InRhSc2 (space group P4/mmm) / r2SCAN+rVV10 / magnetic moment per atom 0.00 Bohr magnetons per atom
KPb (space group I4_1/acd) / DFT-r2SCAN / bulk modulus B 13 GPa
Mg2OTe (space group Pmmn) / DFT-r2SCAN / highest principal lattice thermal conductivity (LTC) at 300 K from an r2SCAN phonon BTE calculation 5.89 W/m·K
Co5FeMn6(123) surface (space group Immm) / DFT-r2SCAN / workfunction 4.50 eV